Calculated properties

## MoSeTe3W (space group P3m1, No. 156)
r²SCAN shifted to the HSE06 gap+SOC results
static refractive index n(0): 3.83
high-frequency dielectric constant: 14.7
refractive index at a wavelength of 589 nm: 4.36
optical birefringence (λ → ∞): 0.808
birefringence (λ = 589 nm): 0.826
direct-transition absorption onset at α = 1 × 10⁴ cm⁻¹: 1.18 eV